Computed values

## WTiN2 (P-3m1)
PET-OMat-S (machine-learned potential) results
volume: 10.0 Å³ per atom

## AlIn (P4/mmm)
PBEsol results
resistivity times mean free path, ρλ (in the basal plane): 6.162 10⁻¹⁶ Ω m²
resistivity times mean free path, ρλ (along c): 5.075 10⁻¹⁶ Ω m²

## VSnSSe3 (Cm, No. 8)
PET-OMat-S (machine-learned potential) results
remark: doubtful: it includes the strain energy of another functional's geometry
energy of formation: -0.44 eV per atom

## cuprite dicopper oxide(111) surface, 7.4 Å slab
LDA+U results
remark: doubtful: it includes the strain energy of another functional's geometry
surface energy: 1.08 J/m²